Calculated properties

1. CoAl6Ge2 [P-62m], (10-10) surface, 17.2 Å film: r2SCAN+rVV10 density of states within about 0.2 eV of the Fermi level 0.264 states/eV per atom
2. MoNi2Zn (110) surface [P4/mmm, No. 123], 5.6 Å film: PBEsol (remark: doubtful) density of states within about 0.2 eV of the Fermi level 0.879 states/eV per atom